First-principles data

[PBEsol on rescaled r2SCAN geometries] copper in No. 225, pair of substitutional tungsten (replacing copper) and interstitial hydrogen atoms, supercell size: 108 sites (remark: not checked against measurements; only an order of magnitude, with no vibrational entropy): log10 of the equilibrium pairing constant (the pairs' concentration over the product of the lone atoms', all per host atom, in dilute solution at 100 °C) = 2.5, log10 of the equilibrium pairing constant (the pairs' concentration over the product of the lone atoms', all per host atom, in dilute solution at 400 °C) = 2.0